First-principles data

ordered W₀.₅Mo₀.₅S₂ (space group Pm) by PBE+D3(BJ) → cell volume per atom 17.3 Å³/atom
(100)-oriented In₂AlN₃ surface (space group Cmc2₁), film 10.2 angstroms in thickness by PBEsol → valence band maximum below the vacuum level 5.28 eV
(101)-oriented rutile TiO₂ surface (space group P4₂/mnm), film 9.9 angstroms in thickness by PBEsol → surface energy 1.11 J/m^2; vs lab value: TiO2 (rutile, P42/mnm): mean surface energy = 2.2 J/m² (calorimetry)
(112̄0)-oriented ordered Ta₀.₅Nb₀.₅N surface (space group P6̄m2), film 7.4 angstroms in thickness by PBEsol → WF 3.79 eV
WGeSi, slab model of the (001) surface, thickness ≈ 12 Å, indexed as {110} in the underlying tetragonal cell by r2SCAN → calculated E_gap 0.00 eV
In₂Al₂Se₃Te₃, nanosheet by PBE → calculated width of the largest electronic gap close to EF 0.234 eV, calculated energy gap between occupied and unoccupied states 0.234 eV
ordered GaSe₀.₇₅S₀.₂₅ (space group P3m1), neutral Va_S, 32-atom cell, μi = μi(pure element) by r²SCAN+rVV10 (remark: doubtful: it includes the strain energy of another functional's geometry) → ΔEf 3.69 eV
(100)-oriented Re₃Ir surface (space group I4/mmm), film 7.7 angstroms in thickness by PBEsol → surface energy 3.93 J/m^2
(110)-oriented PtCoGeSi surface (space group P4mm), film 4.6 angstroms in thickness by PET-OMat-S (machine-learned potential) → surface energy 0.70 J/m^2
CdCl₂ (space group R3̄m), nanosheet, 1-layer by r²SCAN+D3(BJ) → formation enthalpy -1.33 eV per atom
(0001)-oriented dhcp Al surface, film 4.6 angstroms in thickness by rSCAN → WF 4.24 eV; vs lab value: Al (phase not stated): work function = 4.28 eV (polycrystal or average over low-index faces)
YLuNi₂Sb₂ (space group P4̄m2) by PBEsol (remark: doubtful: the gap is so narrow that the bands may be inverted) → harmonic average of the effective mass of holes over crystal directions 0.247 m_0
ordered WS₀.₅Se₁.₅ (space group P3̄m1), P_S, 25% P-doped by PBE+D3(BJ) → cell length a 3.251 Å, unit-cell edge length c 25.08 Å, doped-site bond distance d_avg, averaged over the 3 nearest neighbours 2.412 Å, ΔV/V (per-atom volumes) -0.239 %
(112̄0)-oriented 9R-ZnS surface (space group R3m), film 5.6 angstroms in thickness by LDA → CBM depth below vacuum 3.67 eV; vs lab value: ZnS (phase not stated): electron affinity = 3.9 eV (300 K)
ordered GaP₀.₂As₀.₈ (space group R3m) by MACE-MPA-0 (machine-learned potential) → cell volume per atom 23.1 Å³/atom
argutite (GeO₂), (101)-oriented surface, film 9.7 angstroms in thickness by PBE+D3(BJ) → CBM depth below vacuum 5.57 eV